Simulation summary

compound & symmetry & functional & bulk modulus [GPa] \\
\hline
trigonal MoVS$_{2}$Se$_{2}$ & P3m1 & HSE06+D3(BJ) & 67 \\
hexagonal ScHfN & P$\bar{6}$m2 & HSE12s & 140 \\
SrIrCoB2 & I-4m2 & MACE-MPA-0 (machine-learned potential) & 85 \\
rhombohedral LiMgP & R$\bar{3}$m & PET-OMAD-S+D3(BJ) (machine-learned potential) & 58 \\